According to r2SCAN, a Zn atom (bonded to 4 O; 3.73 Å from the defect) at an O vacancy (charge +2; the missing O was bonded to 3 Ga and 1 Zn; nearest metals Ga at 1.9 Å, Ga at 2.3 Å, Zn at 2.5 Å, Ga at 2.8 Å and Ga at 3.0 Å) in amorphous Ga-Zn oxide (Ga:Zn = 5:1) (remark: not checked against measurements; a learned potential made the glass; includes a lasting rearrangement of the glass; without the cell's charged background, about 0.2 eV higher per unit of positive charge; with the core hole its sign may differ) has an initial-state Zn 1s binding-energy shift (relative to its element's mean in the defect-free film) of 0.17 eV and an initial-state Zn 1s binding-energy shift (relative to the same atom without the defect) of -0.05 eV.
According to r2SCAN+rVV10 on rev-vdW-DF2 geometries, an ordered monolayer of the thiol C6HF5S (R-SH → RS* + ½ H2, R = pentafluorophenyl) on bare Al(111) (4.15 molecules per nm², 2 per cell) (remark: this kind of calculation missed its lab check; such changes were mostly too negative; a thicker slab binds a little more weakly) has a change in work function on coating of 0.95 eV.
At the r2SCAN+rVV10 level, the band of the bend of OH bonded to Si (mixed with the Si-O stretch of OH bonded to Si; motion of the slab's own bonds; the 3rd highest in wavenumber of 3 such; one mode per cell) at the reacting site after the step O-H* + SiPh(OMe)3 → O-SiPh(OMe)2* + MeOH on α-cristobalite SiO2(101) with 4.9 single silanols per nm² (1.6 nm² cell) (remark: the product may have lower forms) shows a share of the named motion in the band of 47 %.
At the DD-r2SCAN + one-dimensional multiphonon theory with HSE06 coupling level, a C_O-V_O pair in corundum (Al2O3) (total magnetic moment 0 μB for q = 0 and 1 μB for q = -1) (remark: a lower electronic state was found; such values missed their lab check badly, and real capture can be far faster) shows a direct multiphonon capture cross-section at 300 K (electron capture at charge 0) of 1.1e-22 cm².
At the PBEsol level, the band of the bend of CH bonded to two C (the 7th highest in wavenumber of 9 such; one mode per cell) at the reacting site after the step Si-H* + SiPh(OMe)3 → Si-SiPh(OMe)2* + MeOH on H/Si(100)-(2×1) at 1 ML coverage (one H on each dimerized Si) (1.2 nm² surface cell) (remark: not checked against measurements; the product may have lower forms; rough, from few k-points) shows an infrared intensity (per cell, summed over both in-plane directions) of 0.6 km/mol.
At the r2SCAN on HSE06 geometries level, a Ga_As-Te_As pair in zinc blende GaAs (F-43m) (charge 0, spin 1/2, about Cs symmetry, nucleus: As with 4 Ga at 2.46 to 2.47 Å, 3.99 Å from the atom with the most spin) (remark: the isotropic part lacks core polarization; in a test radical the isotropic part was over 25% off the all-electron value) shows an isotropic ⁷⁵As hyperfine coupling a of 61.3 MHz and an axial ⁷⁵As hyperfine coupling b (A∥ = a + 2b) of 23.5 MHz.
According to PBEsol on HSE06 geometries, a Ca_Al-Ga_Al pair in wurtzite AlN (charge +1, spin 1, about C1 symmetry, nucleus: Al with 4 N at 1.85 to 1.90 Å, 1.9 Å from the atom with the most spin) has a quadrupole coupling eQVzz/h of ²⁷Al of 4.91 MHz and a net spin on the atom (in its Voronoi cell) of -0.001 electrons.
According to RPBE//rev-vdW-DF2, the reaction Ru(hfac)2(CO)2* → Ru(hfac)2(CO)* + CO* on Ru(0001) precovered with 12.6 Si per nm² (1.59 nm² cell, hfac: hexafluoroacetylacetonate) (remark: the layer has a lower arrangement that the search missed; the surface itself rearranges; the search may have missed a lower arrangement of the layer; it binds differently on the clean surface) has an energy of the transition state less that on the clean surface, both relative to the gas of 1.74 eV.
At the r2SCAN on r2SCAN+rVV10 geometries level, intact adsorbed Ti(OMe)4 on amorphous HfO2 with 6.7 OH per nm² (coverage 0.84 per nm²) (remark: one small patch, and a learned potential made the glass; a bond of the surface opens) shows a shift of the vacuum level by the adsorbate (relative to the adsorbate-free surface) of -0.31 eV.
According to HSE06 on r2SCAN+rVV10 geometries, polar orthorhombic (Pca21) HfO2 with Y on 12.5% of the cation sites and W on 6.25% of the cation sites (stress-free, one quasi-random Hf26Y4W2O64 cell, uniform polarization reversal through the tetragonal structure) (remark: not checked against measurements; probably an upper bound) has a switching barrier of 27.1 meV per formula unit.
At the PBEsol level, monoclinic (P21/c) ZrO2 with Sr on 3.12% of the cation sites and Mo on 3.12% of the cation sites (stress-free, one quasi-random Zr30SrMoO64 cell) (remark: not checked against measurements) shows an energy relative to the polar Pca21 phase of -42.8 meV per formula unit.
According to optB88-vdW//rev-vdW-DF2, H2O2(ads) → OOH(ads) + H(ads) on Me-amd-precovered (2.5 nm⁻²) Ir(111) (1.61 nm² cell, Me-amd: N,N'-dimethylacetamidinate) (remark: the same calculation in rev-vdW-DF2 missed its lab check on clean surfaces' barriers) has an activation barrier from the adsorbed reactant of 0.48 eV.